Pt (110)/Ca3PN (110) stack / r²SCAN+rVV10 with HSE06 band edges (remark: this method failed a lab check: a barrier's change between two metals on one substrate) / n-type Schottky barrier height 1.46 eV / p-type Schottky barrier height 0.162 eV
ScAlN2 (010) [wurtzite (10-10)]/B (01-12) / r²SCAN+rVV10 with HSE06 band edges / barrier height for holes going from the film to the substrate -1.81 eV / barrier height for electrons going from the substrate to the film 0.345 eV